Calculated properties

[HISS] an As vacancy near the interface of Al2O3 on As-terminated GaAs(001), 0.7 Å into the GaAs from interface 1, the upper As-terminated (001) face of GaAs against Al2O3, at a site bonded to 2 Al + 2 Ga (remark: one site in one model; the defect moves or rebonds away from this site; includes a wider rearrangement of the stack; the same calculation in HSE06 missed its lab check): (+1/0) charge transition level above the VBM of GaAs = 0.19 eV
[TASK] V_Ga near the HfO2/GaAs(110) interface, 1.1 Å deep in GaAs, measured from interface 2 (lower (110) face of GaAs against HfO2), 3 As + 1 O neighbours (remark: one site in one model; includes a wider rearrangement of the stack; the defect moves or rebonds away from this site; not converged with the cell's size; the same calculation in HSE06 missed its lab check): (-1/-3) charge transition level above the VBM of GaAs = 0.59 eV